Computed values

## BiSnSbTe₄, two-dimensional (2D) nanosheet, uniaxially strained in-plane by +3%, normal to a shortest lattice vector, remaining dimensions unchanged
DFT (LDA) results
E_vac − E_CBM: 4.9 eV

## GeBi₂Te₄, two-dimensional (2D) nanosheet
HSE06@PBE results
remark: doubtful
E_vac − E_CBM: 3.9 eV

## CrS2, sheet
DFT-r2SCAN results
E_vac − E_CBM: 5.1 eV

## PbAsSe, two-dimensional (2D) nanosheet
DFT-PBEsol results
E_vac − E_CBM: 4.9 eV

## ScTeCl, two-dimensional (2D) nanosheet
DFT-PBEsol results
E_vac − E_CBM: 5.0 eV

## Sn₂SiGeSe₈, two-dimensional (2D) nanosheet, in-plane strain: +2.4%, biaxial
DFT-PBE results
E_vac − E_CBM: 5.7 eV

## GeSb₂Te₄, two-dimensional (2D) nanosheet
vdW-DF results
E_vac − E_CBM: 4.3 eV

## Ga₂SeS, two-dimensional (2D) nanosheet, in-plane strain: +1%, biaxial
HSE06@PBE results
remark: doubtful
E_vac − E_CBM: 3.7 eV

## Mo₂ZrO₈, two-dimensional (2D) nanosheet
PBE+U results
E_vac − E_CBM: 5.3 eV

## WMoTe4, sheet, +1% uniaxial strain along a shortest lattice vector
DFT-r2SCAN results
E_vac − E_CBM: 4.8 eV

## ZrS₂, two-dimensional (2D) nanosheet
DFT-PBE results
E_vac − E_CBM: 5.3 eV

## ZrHfSe₄, two-dimensional (2D) nanosheet, +3% uniaxial strain along the shortest lattice vector
DFT-r2SCAN results
E_vac − E_CBM: 5.1 eV

## BiSbTe₃, two-dimensional (2D) nanosheet, uniaxial strain of +1.5% in the sheet plane, transverse to the shortest primitive vector
DFT-PBEsol results
E_vac − E_CBM: 4.5 eV

## BN, two-dimensional (2D) nanosheet, in-plane strain: +0.8%, biaxial
DFT-PBE results
E_vac − E_CBM: 1.2 eV

## Al₂SeS, two-dimensional (2D) nanosheet
DFT-PBEsol results
remark: doubtful
E_vac − E_CBM: 4.1 eV

## MoSeTe, two-dimensional (2D) nanosheet
DFT-PBEsol results
remark: doubtful
E_vac − E_CBM: 3.4 eV

## SnHf₂S₃Se₃, two-dimensional (2D) nanosheet
DFT-r2SCAN results
E_vac − E_CBM: 5.5 eV

## Bi₅SbSe₉, two-dimensional (2D) nanosheet
HSE06@PBE results
E_vac − E_CBM: 4.9 eV

## CdCaCl₄, two-dimensional (2D) nanosheet
PBE+D3(BJ) results
E_vac − E_CBM: 3.9 eV

## VS₂, two-dimensional (2D) nanosheet, at the lattice parameters of TaS₂
RPBE results
E_vac − E_CBM: 5.8 eV

## Ga₃TeSeS, two-dimensional (2D) nanosheet, in-plane strain: +0.75%, biaxial
DFT (LDA) results
E_vac − E_CBM: 4.1 eV

## InBi₂SbTe₆, two-dimensional (2D) nanosheet
DFT-PBEsol results
remark: doubtful
E_vac − E_CBM: 4.9 eV

## PbMgO₂, two-dimensional (2D) nanosheet, in-plane strain: -3%, biaxial
RPBE results
remark: doubtful
E_vac − E_CBM: 1.3 eV

## HfNI, two-dimensional (2D) nanosheet
rSCAN results
E_vac − E_CBM: 4.0 eV